CuGaSSe [P3m1] by rVV10 -> mean density of states in a window of roughly ±0.2 eV centred on E_F 0.288 states/eV per atom, mean carrier speed at the Fermi energy 2.460 10⁵ m/s
AgZn3 [P-6m2] by PBE (remark: doubtful) -> mean density of states in a window of roughly ±0.2 eV centred on E_F 0.209 states/eV per atom, mean carrier speed at the Fermi energy 12.26 10⁵ m/s
CaOsO2Se [P4/mmm], at 9 GPa by LDA (remark: doubtful) -> mean density of states in a window of roughly ±0.2 eV centred on E_F 0.400 states/eV per atom
TiMoS4 [P-6m2], strained +2.25% in shear between [11-20] and [1-100] by r2SCAN+D3(BJ) (remark: doubtful) -> mean density of states in a window of roughly ±0.2 eV centred on E_F 0.142 states/eV per atom